First-principles data

## Ti2W10Al3Cu (Fmm2), biaxial ε_∥ = +3%, (001) plane
HISS results
computed band gap: 0.00 eV